Calculated properties

compound & space group & system & theory & dilatation ΔV/V [%] \\
\hline
MgSnS$_{2}$ & P4/nmm, tetragonal & at 4 gigapascals & r2SCAN+rVV10 & -14.73 \\